Compound  Symmetry  Case  Functional  Result
ZnCd2MgS4  #156  -  r²SCAN  lowest optical phonon at the zone centre (negative if imaginary) 34.99 cm⁻¹; mean lattice thermal conductivity at 300 K 7.938 W/(m K); lattice thermal conductivity across the c axis at 300 K 9.034 W/(m K); mean lattice thermal conductivity at 300 K with a single isotope of each element 8.201 W/(m K)
Pt2Mo  #71  +1.6% (100) biaxial strain  PET-OMat-S (machine-learned potential)  lowest optical phonon at the zone centre (negative if imaginary) 93.84 cm⁻¹
hexagonal perovskite Ta4Ba5O15  -  -  PET-OMat-S (machine-learned potential)  lowest optical phonon at the zone centre (negative if imaginary) 58.45 cm⁻¹
ZnW4GeC2  #187  -  PET-OMAD-S (machine-learned potential)  lowest optical phonon at the zone centre (negative if imaginary) 55.97 cm⁻¹
NaRb5O2Te  #123  -  HISS  lowest optical phonon at the zone centre (negative if imaginary) 46.17 cm⁻¹
ZnBe3Se4  #215  -  HSE06  lowest optical phonon at the zone centre (negative if imaginary) 106.7 cm⁻¹
AlCr2B  #194  uniaxial strain ε = +1.6% along [11-20]  SevenNet-0 (machine-learned potential)  lowest optical phonon at the zone centre (negative if imaginary) 71.76 cm⁻¹
Hf2PtS5Se  P3m1  +2% uniaxial strain along [1-100]  HSE06+D3(BJ)  lowest optical phonon at the zone centre (negative if imaginary) 26.69 cm⁻¹
Al3In2P2As3  #160  -  r²SCAN  lowest optical phonon at the zone centre (negative if imaginary) 42.51 cm⁻¹; mean lattice thermal conductivity at 300 K 22.11 W/(m K); lattice thermal conductivity across the c axis at 300 K 27.42 W/(m K); mean lattice thermal conductivity at 300 K with a single isotope of each element 22.15 W/(m K)
Pd2Al  #139  lattice parameters set to AlAu2 values  EAM (force field)  lowest optical phonon at the zone centre (negative if imaginary) 129.3 cm⁻¹
IrPt2Si3  #123  -  r²SCAN  lowest optical phonon at the zone centre (negative if imaginary) 25.32 cm⁻¹
B5N2P2As  #160  -  r²SCAN  lowest optical phonon at the zone centre (negative if imaginary) 141.5 cm⁻¹
AlCu5  #65  -  EAM (force field)  lowest optical phonon at the zone centre (negative if imaginary) 109.3 cm⁻¹
PtHf2S6  #164  uniaxial strain ε = -1% along [11-20]  r²SCAN+D3(BJ)  lowest optical phonon at the zone centre (negative if imaginary) 21.51 cm⁻¹
Zn3HgSe2Te2  #156  -  SevenNet-0+D3(BJ) (machine-learned potential)  lowest optical phonon at the zone centre (negative if imaginary) 22.19 cm⁻¹
Na2AgCl3  Immm  +2% biaxial strain in the (001) plane, other dimensions held  r²SCAN  lowest optical phonon at the zone centre (negative if imaginary) 56.64 cm⁻¹
Al3GaAsSb3  #160  -  PET-OMat-S+D3(BJ) (machine-learned potential)  lowest optical phonon at the zone centre (negative if imaginary) 37.14 cm⁻¹
MgScTiCSn  Pmmm  -  HSE06  lowest optical phonon at the zone centre (negative if imaginary) 126.5 cm⁻¹
ZnKRbO2  #107  -  PBEsol  lowest optical phonon at the zone centre (negative if imaginary) 67.98 cm⁻¹
Zn2Be2CdSe5  #160  -  PBEsol  lowest optical phonon at the zone centre (negative if imaginary) 33.61 cm⁻¹
ZnHg2CdTeS3  #38  strained +4.5% in shear between [010] and [001]  Stillinger-Weber (force field)  lowest optical phonon at the zone centre (negative if imaginary) 60.04 cm⁻¹
Ga2AuTi  #123  -  MACE-MPA-0 (machine-learned potential)  lowest optical phonon at the zone centre (negative if imaginary) 77.23 cm⁻¹
ZrGe  #63  +3% (001) biaxial strain, out-of-plane dimension fixed  PET-OMAD-S (machine-learned potential)  lowest optical phonon at the zone centre (negative if imaginary) 90.28 cm⁻¹
ordered Ga0.875Al0.125S  #156  uniaxial strain ε = +1% along [11-20]  PET-MAD-S 1.6+D3(BJ) (machine-learned potential)  lowest optical phonon at the zone centre (negative if imaginary) 15.07 cm⁻¹
KIO3  #173  -  PBEsol  lowest optical phonon at the zone centre (negative if imaginary) 35.63 cm⁻¹
Heusler GaMnCo2  -  uniaxial strain ε = +1.6% along [110]  r²SCAN  lowest optical phonon at the zone centre (negative if imaginary) 217.0 cm⁻¹
rhombohedral Ni3C  -  +2.4% (0001) biaxial strain  HSE06  lowest optical phonon at the zone centre (negative if imaginary) 127.7 cm⁻¹
SrBaF2Br2  #99  -  PBEsol  lowest optical phonon at the zone centre (negative if imaginary) 81.67 cm⁻¹
ZrTi2Mg2  #139  -  PBEsol  lowest optical phonon at the zone centre (negative if imaginary) 114.1 cm⁻¹
L12 YAl3  -  -  HSE12  lowest optical phonon at the zone centre (negative if imaginary) 182.1 cm⁻¹
SnZrHfTe6  #156  -  rVV10  lowest optical phonon at the zone centre (negative if imaginary) 15.36 cm⁻¹
Ag3Pd5  #65  -  HSE06  lowest optical phonon at the zone centre (negative if imaginary) 79.95 cm⁻¹